According to r2SCAN, ScNiIrSi3 in #139 has an absorptive part of the interband relative permittivity at 3 eV of 16 and an absorptive part of the interband relative permittivity at 5 eV of 10.
At the r2SCAN+rVV10 level, Hg2NbF6 in #162 shows an absorptive part of the interband relative permittivity at 0.5 eV of 0.00, an absorptive part of the interband relative permittivity at 0.75 eV of 0.00, an absorptive part of the interband relative permittivity at 1 eV of 0.00, an absorptive part of the interband relative permittivity at 1.25 eV of 0.00, an absorptive part of the interband relative permittivity at 1.5 eV of 0.00 and an absorptive part of the interband relative permittivity at 2 eV of 0.02.
According to r2SCAN, YMgPd6 in #123 has an absorptive part of the interband relative permittivity at 3 eV of 14 and an absorptive part of the interband relative permittivity at 5 eV of 6.8.
According to r2SCAN, BaMg3Zn in #11 has an absorptive part of the interband relative permittivity at 3 eV of 7.2 and an absorptive part of the interband relative permittivity at 5 eV of 1.9.
At the r2SCAN level, Pd3InO6 in #65 shows an absorptive part of the interband relative permittivity at 3 eV of 9.3 and an absorptive part of the interband relative permittivity at 5 eV of 6.1.
According to r2SCAN, Pd4CuSb in C2/m has an absorptive part of the interband relative permittivity at 3 eV of 9.6 and an absorptive part of the interband relative permittivity at 5 eV of 5.8.
According to r2SCAN, Mn2CrGa in #123 has an absorptive part of the interband relative permittivity at 0.5 eV of 28, an absorptive part of the interband relative permittivity at 0.75 eV of 22, an absorptive part of the interband relative permittivity at 1 eV of 20, an absorptive part of the interband relative permittivity at 1.25 eV of 38, an absorptive part of the interband relative permittivity at 1.5 eV of 27 and an absorptive part of the interband relative permittivity at 2 eV of 17.
According to r2SCAN, Y2CuIn3 in #156 has an absorptive part of the interband relative permittivity at 0.5 eV of 4.9, an absorptive part of the interband relative permittivity at 0.75 eV of 9.2, an absorptive part of the interband relative permittivity at 1 eV of 26, an absorptive part of the interband relative permittivity at 1.25 eV of 35, an absorptive part of the interband relative permittivity at 1.5 eV of 26 and an absorptive part of the interband relative permittivity at 2 eV of 26.
At the r2SCAN level, SrMg3Ag2 in #191 shows an absorptive part of the interband relative permittivity at 0.5 eV of 108, an absorptive part of the interband relative permittivity at 0.75 eV of 50, an absorptive part of the interband relative permittivity at 1 eV of 30, an absorptive part of the interband relative permittivity at 1.25 eV of 18, an absorptive part of the interband relative permittivity at 1.5 eV of 11 and an absorptive part of the interband relative permittivity at 2 eV of 8.7.
At the r2SCAN level, TaAlGe in C2/c shows an absorptive part of the interband relative permittivity at 0.5 eV of 29, an absorptive part of the interband relative permittivity at 0.75 eV of 22, an absorptive part of the interband relative permittivity at 1 eV of 19, an absorptive part of the interband relative permittivity at 1.25 eV of 21, an absorptive part of the interband relative permittivity at 1.5 eV of 22 and an absorptive part of the interband relative permittivity at 2 eV of 20.
At the r2SCAN level, SrAcB12 in Fm-3m shows an absorptive part of the interband relative permittivity at 0.5 eV of 28, an absorptive part of the interband relative permittivity at 0.75 eV of 4.9, an absorptive part of the interband relative permittivity at 1 eV of 1.8, an absorptive part of the interband relative permittivity at 1.25 eV of 0.85, an absorptive part of the interband relative permittivity at 1.5 eV of 0.50 and an absorptive part of the interband relative permittivity at 2 eV of 0.45.
At the r2SCAN level, Mo2Ni6Ir in Fmmm shows an absorptive part of the interband relative permittivity at 0.5 eV of 155, an absorptive part of the interband relative permittivity at 0.75 eV of 93, an absorptive part of the interband relative permittivity at 1 eV of 61, an absorptive part of the interband relative permittivity at 1.25 eV of 43, an absorptive part of the interband relative permittivity at 1.5 eV of 34 and an absorptive part of the interband relative permittivity at 2 eV of 33.
At the r2SCAN level, Sr2RhCu2 in #71 shows an absorptive part of the interband relative permittivity at 3 eV of 8.6 and an absorptive part of the interband relative permittivity at 5 eV of 4.1.
At the r2SCAN level, TiVFe4 in F-43m shows an absorptive part of the interband relative permittivity at 3 eV of 16 and an absorptive part of the interband relative permittivity at 5 eV of 7.7.
At the r2SCAN level, La3Ni2Pd2Ge4 in Immm shows an absorptive part of the interband relative permittivity at 3 eV of 11 and an absorptive part of the interband relative permittivity at 5 eV of 8.5.
At the r2SCAN level, Y3Mg3CuAuAl in #174 shows an absorptive part of the interband relative permittivity at 0.5 eV of 55, an absorptive part of the interband relative permittivity at 0.75 eV of 55, an absorptive part of the interband relative permittivity at 1 eV of 35, an absorptive part of the interband relative permittivity at 1.25 eV of 24, an absorptive part of the interband relative permittivity at 1.5 eV of 29 and an absorptive part of the interband relative permittivity at 2 eV of 18.
According to r2SCAN, TiTaGaN in #187 has an absorptive part of the interband relative permittivity at 3 eV of 15 and an absorptive part of the interband relative permittivity at 5 eV of 10.
According to r2SCAN, La2In3Al in #69 has an absorptive part of the interband relative permittivity at 3 eV of 14 and an absorptive part of the interband relative permittivity at 5 eV of 8.7.
According to r2SCAN, Sr2Pt4GeSb3 in #115 has an absorptive part of the interband relative permittivity at 3 eV of 6.5 and an absorptive part of the interband relative permittivity at 5 eV of 7.3.
According to r2SCAN, La2IrPt3Ga4 in #115 has an absorptive part of the interband relative permittivity at 3 eV of 9.3 and an absorptive part of the interband relative permittivity at 5 eV of 8.0.
At the r2SCAN level, ZrTiRh2 in #63 shows an absorptive part of the interband relative permittivity at 3 eV of 22 and an absorptive part of the interband relative permittivity at 5 eV of 12.
According to r2SCAN, Y2IrPd in #123 has an absorptive part of the interband relative permittivity at 0.5 eV of 38, an absorptive part of the interband relative permittivity at 0.75 eV of 22, an absorptive part of the interband relative permittivity at 1 eV of 25, an absorptive part of the interband relative permittivity at 1.25 eV of 21, an absorptive part of the interband relative permittivity at 1.5 eV of 15 and an absorptive part of the interband relative permittivity at 2 eV of 9.0.
At the r2SCAN level, LaMgZnGa2 in #119 shows an absorptive part of the interband relative permittivity at 0.5 eV of 46, an absorptive part of the interband relative permittivity at 0.75 eV of 38, an absorptive part of the interband relative permittivity at 1 eV of 38, an absorptive part of the interband relative permittivity at 1.25 eV of 34, an absorptive part of the interband relative permittivity at 1.5 eV of 25 and an absorptive part of the interband relative permittivity at 2 eV of 21.
At the r2SCAN level, YAuZn11 in #12 shows an absorptive part of the interband relative permittivity at 0.5 eV of 95, an absorptive part of the interband relative permittivity at 0.75 eV of 55, an absorptive part of the interband relative permittivity at 1 eV of 42, an absorptive part of the interband relative permittivity at 1.25 eV of 32, an absorptive part of the interband relative permittivity at 1.5 eV of 30 and an absorptive part of the interband relative permittivity at 2 eV of 24.
At the r2SCAN level, Co2Rh3 in C2/m shows an absorptive part of the interband relative permittivity at 3 eV of 17 and an absorptive part of the interband relative permittivity at 5 eV of 5.2.
According to r2SCAN, Zr12CuAl3 in P4/mmm has an absorptive part of the interband relative permittivity at 3 eV of 15 and an absorptive part of the interband relative permittivity at 5 eV of 6.4.
At the r2SCAN level, Nb14WAl in P4/mmm shows an absorptive part of the interband relative permittivity at 0.5 eV of 107, an absorptive part of the interband relative permittivity at 0.75 eV of 79, an absorptive part of the interband relative permittivity at 1 eV of 53, an absorptive part of the interband relative permittivity at 1.25 eV of 42, an absorptive part of the interband relative permittivity at 1.5 eV of 31 and an absorptive part of the interband relative permittivity at 2 eV of 19.
According to r2SCAN, InNbS2 in #187 has an absorptive part of the interband relative permittivity at 3 eV of 12 and an absorptive part of the interband relative permittivity at 5 eV of 14.
According to r2SCAN, WNi2Ru in P4/mmm has an absorptive part of the interband relative permittivity at 3 eV of 29 and an absorptive part of the interband relative permittivity at 5 eV of 8.2.
At the r2SCAN level, Pd3Cu2Au4 in #12 shows an absorptive part of the interband relative permittivity at 0.5 eV of 51, an absorptive part of the interband relative permittivity at 0.75 eV of 40, an absorptive part of the interband relative permittivity at 1 eV of 28, an absorptive part of the interband relative permittivity at 1.25 eV of 23, an absorptive part of the interband relative permittivity at 1.5 eV of 21 and an absorptive part of the interband relative permittivity at 2 eV of 15.
According to r2SCAN, La4Au2O in #64 has an absorptive part of the interband relative permittivity at 3 eV of 5.2 and an absorptive part of the interband relative permittivity at 5 eV of 5.6.
According to r2SCAN+rVV10, BiSn4TeSe2 in #10 has an absorptive part of the interband relative permittivity at 3 eV of 14 and an absorptive part of the interband relative permittivity at 5 eV of 3.1.